Crystal	Symmetry	Functional	E_form [eV/atom]
cubic LiPtAl₂	Fm3̄m	r2SCAN	-0.89
monoclinic Y₄CuAt₅	C2/m	r2SCAN+rVV10	-0.97
rhombohedral BaPdInGa	R3m	r2SCAN	-0.61
tetragonal ZrGa₂Al	I4̄m2	r2SCAN	-0.53
HfSe4Br2Cl4	P-1	r2SCAN+rVV10	-1.01
Fe5Pt	Cmmm	r2SCAN	-0.13
Hf5TiN6	C2/m	r2SCAN	-1.88
tetragonal TaPt₃Zn₂	P4/mmm	r2SCAN	-0.66
tetragonal Ca₅In₂Ge	I4/mcm	r2SCAN	-0.48
Bi3O4Cl	P4/mmm	r2SCAN	-1.35
C7H3AgN2O2S	P21/c	r2SCAN+rVV10	-0.11
Rh5Pt3	Cmmm	r2SCAN	-0.02
cubic ScZrIrPd	F4̄3m	r2SCAN	-0.92
Sc3Mg2In	P-3m1	r2SCAN	-0.25
LaAmI4	C2/c	r2SCAN+rVV10	-1.64
tetragonal La₂NiAgC	P4/mmm	r2SCAN	-0.28